Calculated properties

Ti4TaSi5 in #123 / PBEsol+DMFT / calculated energy band gap: 0.00 eV